compound & space group & case & theory & remark & result \\
\hline
orthorhombic Y$_2$ScInN$_4$ & Pmm2 & - & PBEsol & without LO-TO splitting & highest zone-center phonon 557 cm-1 \\
tetragonal CrNi$_5$ & P4/mmm & - & MEAM (force field) & - & volume 11.1 Å³/atom \\
hexagonal ScCo$_3$B$_2$ & P6/mmm & +3% uniaxial strain along [11-20], other dimensions held & r2SCAN+rVV10 & - & density of states within about 0.2 eV of the Fermi level 0.520 states/eV per atom; energy relative to the unstrained cell 11.07 meV/atom; uniaxial stress, positive in tension 11.48 GPa \\
rhombohedral Al$_7$NP$_3$As$_3$ & R3m & - & HISS & - & electron effective mass 0.31 m_e \\